DFT results

formula; case; theory; remark; result
thermal Ir ALD on Ir(111) using Ir(EtCp)(CO)2 followed by (CH3)2NNH2; doses: 10 Pa for 2 s then 100 Pa for 10 s, with 5 s purges; a mean-field microkinetic model on r2SCAN+rVV10//rev-vdW-DF2 (worse than guessing on published processes); "this model missed its lab check; the precursor already loosens a ligand as it lands; the model has no sink for the precursor's carbon, so any that stays limits growth; no growth of Ir, with solid C favoured; that may be false, as this functional puts deposition too far uphill; not yet steady"; "net growth per cycle (GPC) of Ir at 100 °C 0.00 atoms/nm²; net growth per cycle (GPC) of Ir at 300 °C 0.091 atoms/nm²"
thermal ALD of IrSi on Si-terminated IrSi(011) (axes b < a < c) from IrH(PF3)4, then Si2Cl6, then H2; doses: 10 Pa for 2 s then 100 Pa for 10 s then 100 Pa for 10 s, with 5 s purges; a mean-field microkinetic model on rev-vdW-DF2 (worse than guessing on published processes); "this model missed its lab check; growth from the precursor alone may be false; some by-products' volatility is assumed; saturation is unsure, as dense layers rebuild the surface; no growth of IrSi, with solid IrP2 favoured; that may be false, as this functional puts deposition too far uphill; not yet steady"; "net growth per cycle (GPC) of Ir at 300 °C 0.019 atoms/nm²; net growth per cycle (GPC) of Si at 300 °C 0.020 atoms/nm²"